According to r2SCAN+U, Zn2MnPuO6 (space group No. 15) has an electrons per atom (filled shells, Pu 5f) of 4.7, a band centre from the valence band top (filled shells, Pu 5f) of -1.97 eV, an electrons per atom (filled shells, O 2p) of 5.0 and a band centre from the valence band top (filled shells, O 2p) of -3.30 eV. At the DFT-r2SCAN level, ZrRh6In5 (space group No. 65) shows an electrons per atom (filled shells, In 5p) of 2.0 and a band centre from the Fermi level (filled shells, In 5p) of -4.04 eV. At the DFT-r2SCAN level, Sc4MgCu5 (space group No. 123) shows an electrons per atom (filled shells, Sc 3d) of 2.0, a band centre from the Fermi level (filled shells, Sc 3d) of -1.93 eV, an electrons per atom (filled shells, Cu 3d) of 9.7 and a band centre from the Fermi level (filled shells, Cu 3d) of -3.33 eV. At the DFT-r2SCAN level, Li2UHf2Se6 (space group No. 12) shows an electrons per atom (filled shells, U 6d) of 2.3, an electrons per atom (filled shells, U 5f) of 3.1, a band centre from the Fermi level (filled shells, U 5f) of -0.98 eV, an electrons per atom (filled shells, Hf 5d) of 2.7, an electrons per atom (filled shells, Se 4p) of 4.6 and a band centre from the Fermi level (filled shells, Se 4p) of -4.06 eV. According to DFT-r2SCAN, Au3SiP7 (space group No. 11) has an electrons per atom (filled shells, Au 5d) of 9.6, a band centre from the Fermi level (filled shells, Au 5d) of -5.40 eV, an electrons per atom (filled shells, Si 3p) of 2.7, a band centre from the Fermi level (filled shells, Si 3p) of -5.32 eV, an electrons per atom (filled shells, P 3p) of 3.5 and a band centre from the Fermi level (filled shells, P 3p) of -5.34 eV. At the DFT-r2SCAN level, CrMnAl2 (space group P4mm) shows an electrons per atom (filled shells, Cr 3d) of 5.2, a band centre from the Fermi level (filled shells, Cr 3d) of -2.39 eV, an electrons per atom (filled shells, Mn 3d) of 5.7, a band centre from the Fermi level (filled shells, Mn 3d) of -2.93 eV, an electrons per atom (filled shells, Al 3p) of 2.3 and a band centre from the Fermi level (filled shells, Al 3p) of -4.15 eV. According to DFT-r2SCAN, SrZn2InGe (space group No. 107) has an electrons per atom (filled shells, Ge 4s) of 1.6, a band centre from the Fermi level (filled shells, Ge 4s) of -8.82 eV, an electrons per atom (filled shells, Ge 4p) of 3.9 and a band centre from the Fermi level (filled shells, Ge 4p) of -2.89 eV. At the r2SCAN+U level, V2O(PO4)2 (space group Pnma) shows an electrons per atom (filled shells, V 3d) of 2.9, a band centre from the valence band top (filled shells, V 3d) of -3.49 eV, an electrons per atom (filled shells, P 3p) of 1.0, a band centre from the valence band top (filled shells, P 3p) of -6.26 eV, an electrons per atom (filled shells, O 2p) of 4.9 and a band centre from the valence band top (filled shells, O 2p) of -3.94 eV. At the DFT-r2SCAN level, CoFeN2 (space group No. 160) shows an electrons per atom (filled shells, Co 3d) of 7.3, a band centre from the Fermi level (filled shells, Co 3d) of -2.93 eV, an electrons per atom (filled shells, Fe 3d) of 6.2, a band centre from the Fermi level (filled shells, Fe 3d) of -3.71 eV, an electrons per atom (filled shells, N 2p) of 4.3 and a band centre from the Fermi level (filled shells, N 2p) of -5.03 eV. At the DFT-r2SCAN level, Sr3AgSbO6 (space group No. 167) shows an electrons per atom (filled shells, O 2p) of 5.2 and a band centre from the valence band top (filled shells, O 2p) of -2.32 eV. At the DFT-r2SCAN level, Cs2ZnSn (space group No. 63) shows an electrons per atom (filled shells, Sn 5p) of 4.0 and a band centre from the valence band top (filled shells, Sn 5p) of -1.08 eV. According to DFT-r2SCAN, HfMn6Ga2Sn4 (space group No. 191) has an electrons per atom (filled shells, Hf 5d) of 3.1, a band centre from the Fermi level (filled shells, Hf 5d) of -2.17 eV, an electrons per atom (filled shells, Mn 3d) of 5.7, a band centre from the Fermi level (filled shells, Mn 3d) of -2.90 eV, an electrons per atom (filled shells, Ga 4s) of 1.2 and a band centre from the Fermi level (filled shells, Ga 4s) of -7.12 eV. At the DFT-r2SCAN level, PtSnSb (space group No. 14) shows an electrons per atom (filled shells, Pt 5d) of 9.0, a band centre from the Fermi level (filled shells, Pt 5d) of -3.78 eV, an electrons per atom (filled shells, Sn 5s) of 1.5, a band centre from the Fermi level (filled shells, Sn 5s) of -7.09 eV, an electrons per atom (filled shells, Sn 5p) of 2.5 and a band centre from the Fermi level (filled shells, Sn 5p) of -3.09 eV. At the r2SCAN+rVV10 level, (NH4)4P2O7 (space group C2/c) shows an electrons per atom (filled shells, O 2p) of 5.1 and a band centre from the valence band top (filled shells, O 2p) of -2.27 eV. According to r2SCAN+rVV10, C5H5CdCl3N4 (space group P21/c) has an electrons per atom (filled shells, Cd 4d) of 10, a band centre from the valence band top (filled shells, Cd 4d) of -6.33 eV, an electrons per atom (filled shells, C 2p) of 2.5, a band centre from the valence band top (filled shells, C 2p) of -5.12 eV, an electrons per atom (filled shells, N 2p) of 3.3 and a band centre from the valence band top (filled shells, N 2p) of -4.87 eV. According to DFT-r2SCAN, Heusler ErAg2In has an electrons per atom (filled shells, In 5p) of 2.7 and a band centre from the Fermi level (filled shells, In 5p) of -2.59 eV.